Calculated properties

| compound | system | functional | remark | binding energy (positive if bound) relative to interstitial F 6.0 Å into the Al₀.₂₅Ga₀.₇₅N, Fermi level at the CBM of Al₀.₂₅Ga₀.₇₅N [eV] |
|---|---|---|---|---|
| Ga dangling bond with three N back-bonds plus an added F atom near the interface between Si₃N₄ and the polar faces of Al₀.₂₅Ga₀.₇₅N | 0.6 Å into the Al0.25Ga0.75N from interface 1, the metal face, (0001), of Al0.25Ga0.75N against Si3N4 | r2SCAN | one site in one model; the defect moves or rebonds away from this site; the site was built around H, so may be tight; a lower structure may be missing; the passivant also bonds to other atoms; not checked against measurements | 2.25 |